Simulation summary

LAK with a full core hole on r2SCAN geometries run on a-In–Ga–Zn–O with cation ratio In:Ga:Zn = 3:1:2, O atom (neighbours Ga at 1.87 Å (which has 4 O), In at 2.17 Å (5 O), In at 2.17 Å (5 O); 2.91 Å from the defect) at an O vacancy (charge +2; the missing O was bonded to 1 In, 1 Ga and 2 Zn; nearest metals Zn at 2.3 Å, In at 2.7 Å, Zn at 2.7 Å, Ga at 2.9 Å and Ga at 3.3 Å), 1 eV broadening, energy scale calibrated to ZnO's measured peak (remark: such values missed their lab check; a learned potential made the glass) finished: oxygen K-edge XAS onset (0.25 Mb cross-section threshold) = 531.61 eV, centroid energy of the O K-edge absorption spectrum between 528 and 548 eV = 538.22 eV, O K-edge XANES peak energy (peak 1 of 2) = 534.0 eV, O K-edge photoabsorption peak location (no. 2 of 2) = 537.8 eV
r2SCAN with half a core hole run on a-In–Ga–Zn–O with cation ratio In:Ga:Zn = 4:1:1, O atom (neighbours Ga at 1.82 Å (which has 4 O), In at 2.11 Å (6 O), In at 2.34 Å (6 O)), defect-free, quenched sample 3, 1 eV broadening, energy scale calibrated to ZnO's measured peak (remark: such values missed their lab check; a learned potential made the glass) finished: oxygen K-edge XAS onset (0.25 Mb cross-section threshold) = 531.31 eV, centroid energy of the O K-edge absorption spectrum between 528 and 548 eV = 538.52 eV, O K-edge XANES peak energy (peak 1 of 3) = 533.4 eV, O K-edge photoabsorption peak location (no. 2 of 3) = 537.8 eV, energy position of peak 3 of 3 in the O K-edge absorption spectrum = 546.1 eV
LAK with a full core hole on r2SCAN geometries run on a-InGaZnO₄ cooled at a rate of 270 × 10¹² K/s, O atom (of a hydroxyl; neighbours Zn at 1.97 Å (which has 5 O), In at 2.13 Å (6 O); H at 0.984 Å; 0.98 Å from the defect) at interstitial H (charge +1; as a hydroxyl; nearest metals Zn at 2.3 Å, In at 2.6 Å, Ga at 2.6 Å, Zn at 2.7 Å and In at 3.0 Å), 1 eV broadening, energy scale calibrated to ZnO's measured peak (remark: such values missed their lab check; a learned potential made the glass) finished: oxygen K-edge XAS onset (0.25 Mb cross-section threshold) = 532.79 eV, centroid energy of the O K-edge absorption spectrum between 528 and 548 eV = 539.50 eV, O K-edge XANES peak energy (peak 1 of 4) = 535.0 eV, O K-edge photoabsorption peak location (no. 2 of 4) = 537.2 eV, energy position of peak 3 of 4 in the O K-edge absorption spectrum = 539.0 eV, O K-edge XAS peak position (4th of 4 peaks) = 545.7 eV
r2SCAN with a full core hole run on amorphous In-Ga-Zn oxide (In:Ga:Zn = 3:1:1), O atom (of a hydroxyl; neighbours In at 2.12 Å (which has 7 O), In at 2.18 Å (6 O); H at 0.992 Å; 0.99 Å from the defect) at interstitial H (charge +1; as a hydroxyl; nearest metals In at 2.4 Å, In at 2.8 Å, Zn at 2.8 Å, In at 2.8 Å and In at 2.9 Å), 1 eV broadening, energy scale calibrated to ZnO's measured peak (remark: such values missed their lab check; a learned potential made the glass) finished: oxygen K-edge XAS onset (0.25 Mb cross-section threshold) = 532.84 eV, centroid energy of the O K-edge absorption spectrum between 528 and 548 eV = 539.50 eV, O K-edge XANES peak energy (peak 1 of 4) = 534.4 eV, O K-edge photoabsorption peak location (no. 2 of 4) = 536.2 eV, energy position of peak 3 of 4 in the O K-edge absorption spectrum = 539.3 eV, O K-edge XAS peak position (4th of 4 peaks) = 541.2 eV
r2SCAN with half a core hole run on amorphous ternary oxide containing indium and gallium in a mole ratio of 1 to 1, O atom (neighbours Ga at 1.84 Å (which has 4 O), In at 2.08 Å (5 O), In at 2.10 Å (5 O)), defect-free, quenched sample 3, 1 eV broadening, energy scale calibrated to ZnO's measured peak (remark: such values missed their lab check; a learned potential made the glass) finished: oxygen K-edge XAS onset (0.25 Mb cross-section threshold) = 531.77 eV, centroid energy of the O K-edge absorption spectrum between 528 and 548 eV = 539.05 eV, O K-edge XANES peak energy (peak 1 of 3) = 533.2 eV, O K-edge photoabsorption peak location (no. 2 of 3) = 539.1 eV, energy position of peak 3 of 3 in the O K-edge absorption spectrum = 546.0 eV
r2SCAN with a full core hole run on amorphous ternary oxide containing indium and zinc in a mole ratio of 1 to 3, O atom (neighbours Zn at 1.98 Å (which has 4 O), In at 2.06 Å (5 O), Zn at 2.07 Å (4 O), In at 2.17 Å (5 O); 3.47 Å from the defect) at an O vacancy (charge +2; the missing O was bonded to 1 In and 3 Zn; nearest metals Zn at 1.7 Å, In at 2.0 Å, Zn at 2.6 Å, Zn at 3.1 Å and Zn at 3.2 Å), 1 eV broadening, energy scale calibrated to ZnO's measured peak (remark: such values missed their lab check; a learned potential made the glass) finished: oxygen K-edge XAS onset (0.25 Mb cross-section threshold) = 531.39 eV, centroid energy of the O K-edge absorption spectrum between 528 and 548 eV = 538.80 eV, O K-edge XANES peak energy (peak 1 of 4) = 534.6 eV, O K-edge photoabsorption peak location (no. 2 of 4) = 537.3 eV, energy position of peak 3 of 4 in the O K-edge absorption spectrum = 542.8 eV, O K-edge XAS peak position (4th of 4 peaks) = 545.4 eV
r2SCAN with half a core hole run on amorphous In-Ga-Zn oxide (In:Ga:Zn = 5:1:3), O atom (of those within 4 Å) whose 1s level changes most at an O vacancy (charge 0) (remark: such values missed their lab check; a learned potential made the glass; some sites may ionize in a larger cell; some sites aren't minima in HSE06) finished: 15-site average of the O K-shell photoabsorption threshold E_th (0.25 Mb crossing, 1 eV smearing, calibrated to the experimental ZnO peak position) = 531.47 eV, minimum O K-edge absorption onset over 15 sites (cross-section threshold 0.25 Mb, 1 eV broadening, calibrated to the measured ZnO peak) = 530.89 eV, maximum O K-edge absorption onset over 15 sites (cross-section threshold 0.25 Mb, 1 eV broadening, calibrated to the measured ZnO peak) = 532.43 eV, standard deviation (1σ) of the O K-edge absorption onset over 15 sites = 0.46 eV, centre of gravity of the oxygen K-edge absorption spectrum over 528–548 eV, with 1 eV broadening and calibration to the measured peak of ZnO, averaged across 15 sites = 538.60 eV, center of gravity of the O K-edge absorption spectrum between 528 and 548 eV (broadened by 1 eV, calibrated against the measured peak of ZnO, lowest of 15 sites) = 538.06 eV
r2SCAN with a full core hole run on a-In–Ga–Zn–O with cation ratio In:Ga:Zn = 1:3:6, O atom (neighbours Zn at 1.97 Å (which has 4 O), Zn at 2.08 Å (4 O), In at 2.11 Å (5 O)), defect-free, quenched sample 3, 1 eV broadening, energy scale calibrated to ZnO's measured peak (remark: such values missed their lab check; a learned potential made the glass) finished: oxygen K-edge XAS onset (0.25 Mb cross-section threshold) = 531.12 eV, centroid energy of the O K-edge absorption spectrum between 528 and 548 eV = 538.18 eV, O K-edge XANES peak energy (peak 1 of 4) = 532.9 eV, O K-edge photoabsorption peak location (no. 2 of 4) = 537.9 eV, energy position of peak 3 of 4 in the O K-edge absorption spectrum = 539.8 eV, O K-edge XAS peak position (4th of 4 peaks) = 542.4 eV